Calculated properties

At the r2SCAN level, Yb2Au3Al5 (space group Cmc2_1) shows a volume of 18.8 Å³/atom. At the r2SCAN level, K3Co8Te8 (space group P4/mmm) shows a volume of 26.6 Å³/atom. According to r2SCAN, ordered AgAuGa0.4Al6.6N7 (space group P3m1) has a volume of 11.4 Å³/atom. According to r2SCAN, TiRh2Be (space group Fm-3m) has a volume of 12.7 Å³/atom.